r2SCAN+rVV10 gives UBa3Rb2S6 (C2/m) a U spin moment magnitude (with SOC) of 1.82 Bohr magnetons.
r²SCAN gives Pd2IrSc3 (Cmmm) a hyperbolic bandwidth of 0.00 eV and a mean imaginary dielectric constant ε₂ due to interband transitions at wavelengths of 800 to 2500 nm of 27.
r²SCAN gives YAsP4 (P21/m) a first-neighbor distance r(P–P) of 2.16 Å, a minimum As–P interatomic distance of 2.32 Å and a minimum Y–P interatomic distance of 2.95 Å.
r²SCAN predicts that PtFe2Ta (I-4m2) has an imaginary part of the interband dielectric function at 3 eV of 23 and an imaginary part of the interband dielectric function at 5 eV of 11.
r2SCAN+U predicts that Co2F5 (Cc) has a maximum sphere-projected spin moment of 3.06 Bohr magnetons, an average spin splitting in the highest 1 eV of occupied states of 0.018 eV and an average spin splitting in the lowest 1 eV of unoccupied states of 0.018 eV.
r²SCAN predicts that In2LaCa (P4/mmm) has an unsigned quadrupole coupling constant (QCC) of La of 3.64 MHz, a maximum lanthanum nuclear quadrupole resonance (NQR) frequency of 0.780 MHz, an electric field gradient (EFG) Vzz at indium nuclei of -0.76 ×10²¹ V/m², an EFG asymmetry parameter η at the In site of 0.00, an unsigned quadrupole coupling constant (QCC) of In of 14.2 MHz and a maximum indium nuclear quadrupole resonance (NQR) frequency of 2.37 MHz.
r²SCAN gives LaPd4Zn (Cmmm) a minimum Pd–Zn interatomic distance of 2.59 Å and a minimum La–Pd interatomic distance of 2.96 Å.
r2SCAN+rVV10 gives MgCaSr2Se4 (P2/m) an E_above_hull of 49 meV/atom, an atomisation energy per atom of 4.44 eV/atom and a density of 4.33 g cm⁻³.
r²SCAN predicts that OsBiSr2O6 (C2/m) has a valence-band hole effective mass at an angle of 6° to the reciprocal axis c* of 1.8 m_e, a hole band mass in a direction inclined at 6° to [100] of 3.5 m_e and a m*h,b of 4.0 m_e.
r²SCAN predicts that NbSrF6 (R-3m) has an average Bader volume of Sr of 17.9 Å³, an average Bader volume of Nb of 10.6 Å³ and an average Bader volume of F of 17.6 Å³.
r2SCAN+rVV10 gives InTl3Rb2Br6 (C2/m) an electric field gradient (EFG) Vzz at rubidium nuclei of -0.39 ×10²¹ V/m², an EFG asymmetry parameter η at the Rb site of 0.35, an unsigned quadrupole coupling constant (QCC) of Rb of 1.25 MHz, a maximum rubidium nuclear quadrupole resonance (NQR) frequency of 0.635 MHz, an electric field gradient (EFG) Vzz at indium nuclei of -0.81 ×10²¹ V/m² and an EFG asymmetry parameter η at the In site of 0.20.
r²SCAN predicts that Sn2Zn2Sr (P21/m) has a Bader partial charge averaged over Sr sites of 1.41 e, a Bader partial charge averaged over Zn sites of -0.13 e and a Bader partial charge averaged over Sn sites of -0.58 e.